First-principles data

1. Ag2InGaSSe3 [P1]: r²SCANh calculated minimum direct energy gap 1.395 eV